Compound  Symmetry  System  Theory  Remark  Specific surface energy [J m-2]
SrPd2Bi  Pna21  (010) surface, 9.7 Å film  PET-OMAD-S (machine-learned potential)  -  0.78
RbScGeBr6  P312, no. 149  (11-20)-oriented surface, 7.0 Å thin film  GGA-PBEsol  -  0.12
CdHgTe2  I-42d  (110) surface, 11.5 Å film  r²SCAN  -  0.21
RhAg2Zn5  I4/mmm, no. 139  (100)-oriented surface, 9.8 Å thin film  GGA-PBEsol  -  1.32
SrTaIr  P4/nmm, no. 129  (100)-oriented surface, 11.3 Å thin film  r²SCAN  -  1.47
Ca3Pd2As4  C2/m, no. 12  (110)-oriented surface, 8.1 Å thin film  r²SCAN  -  0.78
Sr2IrNiO6  I4/m  (100) surface, 8.2 Å film  r2SCAN+rVV10  doubtful: it includes the strain energy of another functional's geometry  1.68
Ag8Ga  I4/mmm  (110) surface, 12.1 Å film  rev-vdW-DF2  doubtful: it includes the strain energy of another functional's geometry  1.15
Pt7Ag5  C2/m, no. 12  (001)-oriented surface, 6.9 Å thin film  MACE-MPA-0 (machine-learned potential)  -  1.14
Rh2O3(II)-type In2O3  -  (010)-oriented surface, 5.5 Å thin film  SevenNet-0 (machine-learned potential)  -  1.06
FeZn2  I41/amd, no. 141  (001)-oriented surface, 16.3 Å thin film  GGA-PBEsol  -  1.99
Ga3N2P  P31m, no. 157  (10-10)-oriented surface, 15.3 Å thin film  PET-OMat-S (machine-learned potential)  -  0.44